At the PBE+D3(BJ) level, an atomically thin sheet of HfSSe (P3m1) (2-layer) shows an ionization energy of 5.72 eV.
According to PBEsol+D3(BJ), the (11-20) face of ordered Zn0.5Hg0.5Te (R3m) (4.5-Å-thick slab) has an ionization energy of 5.26 eV.
At the HSE06@PBE level, the (010) face of Bi2AgS3Br (P21/m) (6.0-Å-thick slab) shows an ionization energy of 6.23 eV.
At the GGA-PBE level, the (010) face of AlIn2Cu3O6 (C2/m) (9.6-Å-thick slab) shows an ionization energy of 4.23 eV.
According to HSE06@PBE, the (110) face of zincblende SiC (7.8 Å slab, dangling bonds saturated with H) has an ionization energy of 5.71 eV.
According to HSE06@PBE, a (11-20)-oriented slab of GaAlSbBi (~9 Å thick, indexed on the ordered crystal's axes) has an ionization energy of 4.65 eV.
According to RPBE, the (010) face of ordered Mg0.25Zn0.75O (Cm) (4.9-Å-thick slab) has an ionization energy of 5.31 eV.
According to HSE06@PBE, the (11-20) face of BiAgS2 (R-3m) (8.0-Å-thick slab) has an ionization energy of 5.16 eV.
At the HSE06@PBE level, an atomically thin sheet of 2H-WTe2 (4-layer) shows an ionization energy of 4.73 eV.
At the GGA-PBEsol level, the (11-20) face of Al2GaAs3 (P3m1) (8.0-Å-thick slab) shows an ionization energy of 5.27 eV.
At the HSE06 hybrid DFT level, the (110) face of sylvite (KCl) (11.3-Å-thick slab) shows an ionization energy of 6.74 eV. In experiments on KCl (Fm-3m), the ionisation energy is 8.72 eV (photoelectric threshold).
According to r2SCAN+rVV10, an atomically thin sheet of BiSbSe2Te (C2/m) (2-layer) has an ionization energy of 5.45 eV.
According to LAK, an atomically thin sheet of InSe (R3m) (2-layer) has an ionization energy of 5.95 eV.
According to GGA-PBE, the (001) face of KO4Cl (Pnma) (3.6-Å-thick slab) has an ionization energy of 7.08 eV.
According to PW91, the (11-20) surface of wurtzite InN (P63mc) (7.2 Å film) has an ionization energy of 5.43 eV.
At the DFT-LDA level, the (100) face of TiO2(B) (C2/m) (11.7-Å-thick slab) shows an ionization energy of 7.84 eV. In experiments on TiO2 (anatase, I41/amd), the ionisation energy is 7.3 eV (valence band maximum relative to vacuum).